loss of F⁻ from gaseous PbF₃⁻ to give PbF₂ | ωB97M-V//ωB97X-D3(BJ) (remark: not checked against measurements) | reaction energy for dissociation at 0 K 3.11 eV
gas-phase dissociation InHEt⁺ → InEt + H⁺ | ωB97M-V//ωB97X-D3(BJ) (remark: not checked against measurements) | reaction energy for dissociation at 0 K 8.80 eV
HNO⁺ → H⁺ + NO in the gas phase | ωB97M-V//ωB97X-D3(BJ) (remark: not checked against measurements) | reaction energy for dissociation at 0 K 5.33 eV
gas-phase reaction W(C₆H₆)⁺ → W + C₆H₆⁺ | ωB97M-V//ωB97X-D3(BJ) (remark: not checked against measurements; a ground state's spin is unsure) | reaction energy for dissociation at 0 K 5.21 eV
gas-phase dissociation Cu(OH)(Me-amd)⁺ → Cu(OH) + Me-amd⁺ (rearranged), Me-amd: N,N'-dimethylacetamidinato | ωB97M-V//ωB97X-D3(BJ) (remark: not checked against measurements; a ground state's spin is unsure) | reaction energy for dissociation at 0 K 3.34 eV
gas-phase dissociation SnMe(NH2)3⁺ → Sn(NH2)3 + CH3⁺ | ωB97M-V//ωB97X-D3(BJ) (remark: not checked against measurements) | reaction energy for dissociation at 0 K 4.30 eV
gas-phase dissociation GeCl2(OMe)⁺ → GeCl2⁺ + OCH3 | ωB97M-V//ωB97X-D3(BJ) (remark: not checked against measurements) | reaction energy for dissociation at 0 K 3.69 eV
ZnF⁻ + I dissociation channel of isolated ZnFI⁻ | ωB97M-V//ωB97X-D3(BJ) (remark: not checked against measurements) | reaction energy for dissociation at 0 K 2.37 eV
gas-phase dissociation AcOnBu⁺ (rearranged) → CH3CH2CH2CH2OCO + CH3⁺, parent molecule: butyl acetate | ωB97M-V//ωB97X-D3(BJ) (remark: not checked against measurements) | reaction energy for dissociation at 0 K 4.89 eV
the gas-phase dissociation CuCp(NCMe)⁺ → Cu(NCMe)⁺ + Cp, NCMe: acetonitrile | ωB97M-V//ωB97X-D3(BJ) (remark: not checked against measurements) | reaction energy for dissociation at 0 K 2.19 eV
the gas-phase dissociation InO(OH)⁺ → InO⁺ (as loosely held pieces) + OH | ωB97M-V//ωB97X-D3(BJ) (remark: not checked against measurements) | reaction energy for dissociation at 0 K 2.65 eV
gas-phase dissociation Sn(OMe)3⁻ → Sn(OMe)2⁻ + OCH3 | ωB97M-V//ωB97X-D3(BJ) (remark: not checked against measurements) | reaction energy for dissociation at 0 K 3.59 eV
gas-phase dissociation Si(vinyl)F⁺ → SiF + C2H3⁺ | ωB97M-V//ωB97X-D3(BJ) (remark: not checked against measurements) | reaction energy for dissociation at 0 K 3.43 eV
gas-phase dissociation Hf(MeCp)Me(OMe)⁺ → HfMe(OMe) + MeCp⁺ | ωB97M-V//ωB97X-D3(BJ) (remark: not checked against measurements; a ground state's spin is unsure) | reaction energy for dissociation at 0 K 6.67 eV
gas-phase dissociation ZnMe(CH2tBu)⁺ → ZnMe⁺ + CH2tBu | ωB97M-V//ωB97X-D3(BJ) (remark: not checked against measurements) | reaction energy for dissociation at 0 K 1.97 eV
bond cleavage in isolated As(SiH₃)₃⁻ giving As(SiH₃)₂⁻ + SiH₃ | ωB97M-V//ωB97X-D3(BJ) (remark: not checked against measurements) | reaction energy for dissociation at 0 K 0.74 eV
gas-phase reaction GeF₂(OH)⁻ → GeF₂ + OH⁻ | ωB97M-V//ωB97X-D3(BJ) (remark: not checked against measurements) | reaction energy for dissociation at 0 K 3.50 eV
the gas-phase dissociation SiCl3(dmae)⁻ → SiCl2(dmae) + Cl⁻, dmae: 2-dimethylaminoethoxo | ωB97M-V//ωB97X-D3(BJ) (remark: not checked against measurements) | reaction energy for dissociation at 0 K 1.28 eV
SbCl₂⁺ formation via neutral loss of CF₃ from Sb(CF₃)Cl₂⁺ in the gas phase | ωB97M-V//ωB97X-D3(BJ) (remark: not checked against measurements) | reaction energy for dissociation at 0 K 0.73 eV
gas-phase dissociation Cu(OtBu)⁻ → Cu + OtBu⁻ | ωB97M-V//ωB97X-D3(BJ) (remark: not checked against measurements) | reaction energy for dissociation at 0 K 1.91 eV
gas-phase dissociation AlMe2(OCH2CF3)⁺ (rearranged) → AlMe2 + OCH2CF3⁺ (rearranged) | ωB97M-V//ωB97X-D3(BJ) (remark: not checked against measurements) | reaction energy for dissociation at 0 K 4.17 eV
gas-phase dissociation Me2S2⁺ → CH3SSCH2⁺ (rearranged) + H, parent molecule: dimethyl disulfide | ωB97M-V//ωB97X-D3(BJ) (remark: not checked against measurements) | reaction energy for dissociation at 0 K 2.81 eV
the gas-phase dissociation ZrHCl3⁻ → ZrCl3⁻ + H | ωB97M-V//ωB97X-D3(BJ) (remark: not checked against measurements; a ground state's spin is unsure) | reaction energy for dissociation at 0 K 3.03 eV
bond cleavage in isolated CuCl(N₂)⁻ giving CuCl⁻ + N₂ | ωB97M-V//ωB97X-D3(BJ) (remark: not checked against measurements) | reaction energy for dissociation at 0 K 0.18 eV